Calculated properties

When the (100) surface of TiSnO₄ (titanium tin oxide) (I4̄m2) (d_slab = 7.8 Å) is calculated with DFT-PBE, the CBM depth below vacuum is 4.47 eV.

We ran PBE+rVV10L on NbWS₄ (niobium tungsten sulfide) (P6̄m2) and found that its near-Fermi-level density of states (DOS, window half-width ≈ 0.4 eV) is 0.362 states/eV per atom.

We ran DFT (LDA) on the In₄GaAs₂Bi₃ (100) surface (I4̄m2) (d_slab = 4.6 Å) and found that its CBM depth below vacuum is 4.41 eV.

We ran DFT (LDA) on a substitutional arsenic impurity at the silicon site (As_Si) (next to 4 Si) in GeSi₂ (P3m1) (substitution level 1/16) (remark: doubtful: the moment doesn't fit the electron count, so bands are partly filled on this k-mesh) and found that its total spin moment ms of the cell is 0.526 μB and its maximum site-projected spin moment is 0.024 μB.

We ran DFT-PBE on neutral antisite iridium on the zirconium sublattice (Ir_Zr) in ZrTaIr₂Si₂ (zirconium tantalum iridium silicide) (Pmn2₁) (simulation box of 24 atoms) and found that its near-Fermi-level density of states (DOS, window half-width ≈ 0.4 eV) is 0.482 states/eV per atom.

We ran EAM (force field) on the (010) surface of Co-Ni-Cu compound CoNiCu (Imm2) (d_slab = 7.2 Å) and found that its specific surface energy is 1.82 J/m².

We ran DFT (LDA) on a substitutional arsenic impurity at the selenium site (As_Se) (next to 3 Hf) in ordered Hf₀.₅Zr₀.₅Se₂ (P3̄m1) (substitution level 1/16) and found that its calculated HOMO-LUMO gap is 0.000 eV.

When P2S3 (P-1) is calculated with PBE+D3(BJ), the a is 5.534 Å, the lattice parameter b is 8.492 Å, the unit cell dimension c is 10.06 Å, the density is 2.377 g cm⁻³, the mean NN distance is 2.133 Å and the average interlayer distance d is 4.701 Å.